Simulation summary

We ran PBE on AlAgSeTe (Cc, No. 9) and found that its hole mass (harmonic mean over directions) is 0.269 m_e. We ran PBE on Li2TaNbO6 (R-3) and found that its hole mass (harmonic mean over directions) is 1.739 m_e. We ran PBEsol on MgZn3Si4O12 (C2) (remark: doubtful) and found that its hole mass (harmonic mean over directions) is 3.306 m_e. When potassium indium telluride (KInTe₂) (I4/mcm, No. 140) is calculated with PBEsol, the hole mass (harmonic mean over directions) is 0.571 m_e. We ran PBE on Fe₂SbAsS₂ (P2₁, No. 4) (remark: doubtful) and found that its hole mass (harmonic mean over directions) is 1.110 m_e. We ran PBE on ordered Sn₀.₅Si₀.₅O₂ (C222₁, No. 20) and found that its hole mass (harmonic mean over directions) is 4.043 m_e, its shear modulus (Hill average) is 17.27 GPa and its Young's modulus (Hill average) is 35.92 GPa. We ran r2SCAN on CSi₁₁ (C2, No. 5) and found that its hole mass (harmonic mean over directions) is 0.246 m_e. When Cs3RbH4 (Pm-3m) is calculated with PBEsol, the hole mass (harmonic mean over directions) is 0.600 m_e, the shear modulus (Hill average) is 7.74 GPa, the Young's modulus (Hill average) is 18.67 GPa, the highest zone-centre vibration of the computed cell is 523.7 cm⁻¹ and the energy of mixing from RbH and CsH in the Fm-3m structure is 7.815 meV/atom. When scandium aluminum indium oxide (ScAlIn₂O₆) (Cm, No. 8) is calculated with PBEsol, the hole mass (harmonic mean over directions) is 3.280 m_e. When Sc3AlInN5 (Cm) is calculated with PBEsol, the hole mass (harmonic mean over directions) is 0.579 m_e and the energy of mixing from Sc3In2N5 and Sc3Al2N5 in the C2/m structure is 24.50 meV/atom. We ran PBE on TiNiSi (F-43m) and found that its hole mass (harmonic mean over directions) is 1.118 m_e. When aluminum indium gallium phosphide (AlIn₂Ga₂P₅) (I4̄m2, No. 119) is calculated with PBE, the hole mass (harmonic mean over directions) is 0.204 m_e, the shear modulus (Hill average) is 40.43 GPa, the Young's modulus (Hill average) is 101.7 GPa, the elastic constant C11 is 131.5 GPa, the elastic constant C12 is 26.53 GPa and the elastic constant C13 is 51.59 GPa. When SnGeSSe₃ (Cm, No. 8) is calculated with r²SCAN+D3(BJ), the hole mass (harmonic mean over directions) is 0.640 m_e. We ran r2SCAN on Sn₄S₆TeSe (Cm, No. 8) and found that its hole mass (harmonic mean over directions) is 0.782 m_e. We ran PBE on Li4AlGa3O8 (C2) (remark: doubtful) and found that its hole mass (harmonic mean over directions) is 2.250 m_e. When yttrium scandium indium nitride (YScInN₃) (P3m1, No. 156) is calculated with PBEsol (remark: doubtful), the hole mass (harmonic mean over directions) is 0.421 m_e. When a two-dimensional structure of thallium(I) oxide (R3̄m, No. 166) (1 layer) is calculated with LDA (VWN), the hole mass (harmonic mean over directions) is 0.238 m_e. When lithium palladium hydride (Li₂PdH₄) (I4/mmm, No. 139) is calculated with PBE (remark: doubtful), the hole mass (harmonic mean over directions) is 1.290 m_e. When sodium indium sulfide (NaInS₂) (R3̄m, No. 166) is calculated with PBEsol (remark: doubtful), the hole mass (harmonic mean over directions) is 0.748 m_e. We ran PBEsol on cadmium hafnium titanium oxide (Cd₂HfTiO₆) (R3, No. 146) and found that its hole mass (harmonic mean over directions) is 1.901 m_e, its shear modulus (Hill average) is 75.12 GPa, its Young's modulus (Hill average) is 197.7 GPa, its highest zone-centre vibration of the computed cell is 769.0 cm⁻¹, its energy of mixing from CdHfO3 and CdTiO3 in the R3c structure is 9.495 meV/atom and its Poisson's ratio (Hill average) is 0.316. When Al₄In₆As₈SbP (P1, No. 1) is calculated with PBEsol, the hole mass (harmonic mean over directions) is 0.090 m_e and the energy of mixing from In3Al2As4Sb and In3Al2As4P in the Cm structure is 1.421 meV/atom. We ran r2SCAN on B4PN3 (P-43m) and found that its hole mass (harmonic mean over directions) is 0.413 m_e and its energy of mixing from BN and BP in the F-43m structure is 509.9 meV/atom. When SnPbSi3Ge5 (P1) is calculated with r2SCAN, the hole mass (harmonic mean over directions) is 0.088 m_e and the energy of mixing from Sn2Si3Ge5 and Pb2Si3Ge5 in the C2 structure is 0.846 meV/atom. We ran PBEsol on SnSi₂GeO₈ (Pmmm, No. 47) and found that its hole mass (harmonic mean over directions) is 1.379 m_e and its highest zone-centre vibration of the computed cell is 913.0 cm⁻¹. When ordered HfS₀.₅Se₁.₅ (Pm, No. 6) is calculated with rev-vdW-DF2, the hole mass (harmonic mean over directions) is 0.261 m_e. When In₂Al₄PAs₅ (Pm, No. 6) is calculated with r2SCAN, the hole mass (harmonic mean over directions) is 0.249 m_e and the energy of mixing from In6PAs5 and Al6PAs5 in the Pm structure is 14.35 meV/atom. We ran mBJ on KNaH2SeS (Pm) and found that its hole mass (harmonic mean over directions) is 1.532 m_e. We ran PBE on a two-dimensional structure of Pt₄Se₃STe₄ and found that its hole mass (harmonic mean over directions) is 1.039 m_e. When ordered In₂Te₁.₅S₁.₅ (P1, No. 1) is calculated with optB86b-vdW (remark: doubtful), the hole mass (harmonic mean over directions) is 0.296 m_e. When lutetium scandium tantalum oxide (LuSc₅Ta₂O₁₄) (C2, No. 5) is calculated with PBEsol, the hole mass (harmonic mean over directions) is 1.786 m_e and the energy of mixing from Lu3TaO7 and Sc3TaO7 in the C2221 structure is -13.32 meV/atom. When ZnCdSiO₄ (Imma, No. 74) is calculated with PBE+D3, the hole mass (harmonic mean over directions) is 1.078 m_e. We ran LDA on cadmium mercury zirconium sulfide (CdHgZr₂S₆) (R32, No. 155) and found that its hole mass (harmonic mean over directions) is 0.837 m_e and its highest zone-centre vibration of the computed cell is 402.2 cm⁻¹.